First-principles data

compound; symmetry; theory; lowest optical phonon frequency at Γ (imaginary shown as negative) [1/cm]; mean κ_lat (T = 300 K) [W/mK]; isotopically pure lattice thermal conductivity κ_pure at 300 K, averaged over x, y and z [W/mK]
CdHgSe4Zn2; No. 38; PET-OMat-S (machine-learned potential); 25.85; 2.261; 2.292